First-principles data

Task: estimate the transition-state theory on RPBE result for a single W adatom at an A step (with a square microfacet) of Zn(0001) (remark: the same calculation in r2SCAN+rVV10 missed its lab check on barriers; the adatom is metastable, as it's lower once it enters or rearranges the surface; the adatom is partly embedded, or the surface buckles under it; probably depends on the cell's size; the prefactor is assumed, and may be tenfold off).
Answer: ledge-diffusion hop rate per path along the step bottom at 25 °C 1.5e-07 s⁻¹, ledge-diffusion hop rate per path along the step bottom at 100 °C 0.0016 s⁻¹, ledge-diffusion hop rate per path along the step bottom at 250 °C 71 s⁻¹ and ledge-diffusion hop rate per path along the step bottom at 400 °C 28000 s⁻¹

Q: What does DD-r²SCAN give for a Ca_Al-Ge_Al pair in wurtzite AlN [P6₃mc] (most favourable atomic arrangement for each defect charge) (remark: not checked against measurements)?
A: The lowest eigenvalue of the elastic dipole tensor in charge state +1, with the Fermi level at the VBM (positive for lattice expansion) is 13.9 eV, the middle of the three eigenvalues of the elastic dipole P, charge state q = +1, Fermi level pinned at the VBM, P > 0 for expansion is 15.6 eV and the largest elastic dipole eigenvalue at charge +1, Fermi energy at the valence-band maximum (positive if the lattice expands) is 20.7 eV.